Calculations on an O dopant on a P site in ZB indium phosphide with G0W0@r2SCAN + r2SCAN+rVV10 relaxation energies (remark: not converged with the cell's size; not checked against measurements) yield an ε(+1/0) − Ev of 0.99 eV and an ε(0/−1) − Ev of 1.35 eV.
Calculations on B on Hf's site in HfSiO4 [I41/amd] with r2SCAN with HSE06 band edges (remark: the host's gap may be too narrow; the carriers probably lie mostly on the host's atoms; this method missed its lab check) yield an ε(+3/+2) − Ev of 0.55 eV and an Ec − ε(+3/+2) of 6.70 eV.
With hybrid DFT (HSE06), we obtain for a N dopant on a C site complexed with H at an interstitial site in 4H-silicon carbide [P63mc] (C_k site, net magnetic moment 1 μB when the charge is +1 and 0 μB when it is 0) (remark: one charge is never the lowest (negative U)) an ε(+1/0) − Ev of 0.47 eV and an Ec − ε(+1/0) of 2.67 eV.
With r2SCAN+rVV10, we obtain for B_Se in free-standing monolayer InSe (remark: such values missed their lab check) an ε(0/−1) − Ev of 1.16 eV, an Ec − ε(0/−1) of 0.91 eV and a vacuum-aligned ε(0/-1) of -5.11 eV.
With DFT (r2SCAN), we obtain for C on O's site next to Ti on Hf's site in monoclinic HfO2 [P21/c] (in its lowest form at each charge) (remark: its two charges lie on unlike sites or axes; not checked against measurements) an ε(+2/−2) − Ev of 2.34 eV, a pressure derivative of the (+2/-2) level position above the valence-band maximum of 11 meV/GPa and a rate of change with pressure of EC − ET for the (+2/-2) level of -6 meV/GPa.
Calculations on a Co dopant on an Al site in CuAu-ordered GaAlAs2 [P-4m2] (ordered phase of the alloy) with r2SCAN with HSE06 band edges (remark: less sure for a partly filled d or f shell; this method missed its lab check) yield an ε(0/−1) − Ev of 0.26 eV and an Ec − ε(0/−1) of 1.58 eV.
With hybrid DFT (HSE06), we obtain for a Bi dopant on a La site in bixbyite lanthanum oxide (site 8a, first coordination shell 6 × O, average site–O distance 2.45 Å) (remark: spin-orbit coupling matters here, and is left out; r2SCAN misplaces the host's 4f levels; the host's gap may be too narrow) an ε(+2/0) − Ev of 1.61 eV, an Ec − ε(+2/0) of 3.33 eV, an ε(0/−2) − Ev of 3.87 eV and an Ec − ε(0/−2) of 1.08 eV.
Calculations on a Cr dopant on a Si site in quartz (silica) [P3221] (spin state with total moment 3 μB for defect charge -1 and 4 μB for defect charge -2, metastable form of the defect at charge -2) with HISS (remark: this method missed its lab check) yield an ε(−1/−2) − Ev of 7.85 eV and an Ec − ε(−1/−2) of 1.12 eV.
Calculations on an Ag dopant on a Ga site in α-gallium oxide [R-3c] with DD-RSH-CAM (remark: less sure for a partly filled d or f shell; the host's gap may be too wide) yield an ε(+2/+1) − Ev of 1.41 eV, an Ec − ε(+2/+1) of 4.50 eV, an ε(+1/0) − Ev of 1.66 eV, an Ec − ε(+1/0) of 4.24 eV, an ε(0/−1) − Ev of 3.04 eV and an Ec − ε(0/−1) of 2.86 eV.
Calculations on C at an interstitial site in wurtzite gallium nitride [P63mc] with r2SCAN with HSE06 band edges (remark: a lower state may be missing; a charge may not be stable; an unsure finite-size correction; the host's gap may be too narrow) yield an ε(+4/+2) − Ev of 0.24 eV and an Ec − ε(+4/+2) of 2.97 eV.
Calculations on N_S in free-standing monolayer 2H-MoS2 under 2% biaxial compressive strain with r2SCAN+rVV10 with spin–orbit coupling (remark: such values missed their lab check) yield an ε(+1/0) − Ev of -0.32 eV, an Ec − ε(+1/0) of 2.25 eV, a vacuum-aligned ε(+1/0) of -6.35 eV, an ε(0/−1) − Ev of 0.79 eV, an Ec − ε(0/−1) of 1.13 eV and a vacuum-aligned ε(0/-1) of -5.24 eV.
With DFT (r2SCAN), we obtain for a C dopant on a Si site complexed with a vacancy on the Si sublattice in zinc-blende SiGe (atomically ordered alloy, net magnetization 0 μB/cell (q = 0), 1 μB/cell (q = -1)) (remark: the same atoms are lower as another defect; the spin is unsure; this method missed its lab check) an ε(0/−1) − Ev of 0.27 eV and an Ec − ε(0/−1) of 0.51 eV.
With rev-vdW-DF2, we obtain for Al on S's site in free-standing monolayer 2H-WS2 (remark: such values missed their lab check) an ε(−1/−2) − Ev of 2.36 eV, an Ec − ε(−1/−2) of -0.50 eV and a vacuum-aligned ε(-1/-2) of -3.56 eV.
With r2SCAN with HSE06 band edges, we obtain for interstitial As in zinc-blende GaP [F-43m] (remark: a lower state may be missing) an ε(0/−1) − Ev of 1.35 eV and an Ec − ε(0/−1) of 0.91 eV.
Calculations on Pd at an interstitial site in alpha-silicon nitride with r2SCAN with HSE06 band edges (remark: a lower state may be missing; less sure for a partly filled d or f shell; a charge may not be stable; an unsure finite-size correction; the carriers may be the host's own; the host's gap may be too narrow) yield an ε(−2/−4) − Ev of 6.04 eV and an Ec − ε(−2/−4) of 0.09 eV.
With r2SCAN with HSE06 band edges, we obtain for F at an interstitial site in zirconia (ZrO2) [P42/nmc] (remark: a lower state may be missing; the host's gap may be too narrow; the carriers probably lie mostly on the host's atoms) an ε(+3/+1) − Ev of 1.45 eV, an Ec − ε(+3/+1) of 4.26 eV, an ε(+1/−1) − Ev of 1.96 eV and an Ec − ε(+1/−1) of 3.75 eV.
With hybrid DFT (HSE06), we obtain for C on O's site in HfZrO4 [P21] (an ordered alloy, on the 2a site with 2 Zr + 2 Hf + 4 O neighbours at a mean 2.38 Å) (remark: the host's gap may be too narrow) an ε(+4/+3) − Ev of 2.96 eV, an Ec − ε(+4/+3) of 2.79 eV, an ε(+3/+1) − Ev of 2.96 eV and an Ec − ε(+3/+1) of 2.79 eV.
With DD-RSH-CAM, we obtain for As at an interstitial site in 2H-molybdenum diselenide (remark: a lower state may be missing; may be too deep; a charge may not be stable; a less sure level; this method missed its lab check) an ε(+2/0) − Ev of 0.25 eV and an Ec − ε(+2/0) of 1.14 eV.
Calculations on interstitial C in InAl7N8 [Cm] (an ordered alloy) with r2SCAN with HSE06 band edges (remark: a lower state may be missing; the host's gap may be too narrow) yield an ε(−1/−2) − Ev of 4.10 eV and an Ec − ε(−1/−2) of 0.43 eV.
Calculations on Se replacing one Pd atom in isolated 1L pentagonal PdSe2 with rev-vdW-DF2 (remark: such values missed their lab check) yield an ε(+1/0) − Ev of -0.33 eV, an Ec − ε(+1/0) of 1.72 eV, a vacuum-aligned ε(+1/0) of -5.93 eV, an ε(0/−1) − Ev of 1.77 eV, an Ec − ε(0/−1) of -0.38 eV and a vacuum-aligned ε(0/-1) of -3.83 eV.
Calculations on an Al dopant on a Si site in sinoite (disilicon dinitride oxide) (ground-state configuration in each charge state) with hybrid DFT (HSE06) (remark: not checked against measurements) yield an ε(0/−1) − Ev of 0.76 eV, a pressure derivative of the (0/-1) level position above the valence-band maximum of 12 meV/GPa and a rate of change with pressure of EC − ET for the (0/-1) level of 46 meV/GPa.
With DD-r2SCAN, we obtain for a Cl dopant on an O site complexed with a vacancy on the O sublattice in alpha-alumina (ground-state configuration in each charge state) (remark: the pair may not be bound; its two charges lie on unlike sites or axes; not checked against measurements) an ε(+2/+1) − Ev of 4.73 eV, a pressure derivative of the (+2/+1) level position above the valence-band maximum of -18 meV/GPa and a rate of change with pressure of EC − ET for the (+2/+1) level of 69 meV/GPa.
Calculations on an Al dopant on a Ta site in LiNbO3-type lithium tantalate with hybrid DFT (HSE06) (remark: the host's gap is unsure) yield an ε(+4/+3) − Ev of 0.39 eV and an Ec − ε(+4/+3) of 5.09 eV.
With hybrid DFT (HSE06), we obtain for the N dopant at the O site of amorphous Ga-Zn-O with cation ratio Ga:Zn = 5:1 (at an O site with original Ga–O bond lengths of 1.83, 1.86 and 1.93 Å) (remark: a learned potential made the glass; not checked against measurements, and a related check on crystals missed; one site in one model; includes a lasting rearrangement of the glass) an ε(+1/−1) − Ev of 1.89 eV.